Simulation summary

Task: estimate the HSE06 result for NaAlTe₂ (space group P-3m1).
Answer: theoretical band gap 1.27 eV